Simulation summary

Compound  Symmetry  Method  Average ε_∞  Polarization-averaged long-wavelength refractive index
monoclinic Tl₂ZrCl₄I₂  No. 12  SOGGA  4.566  2.137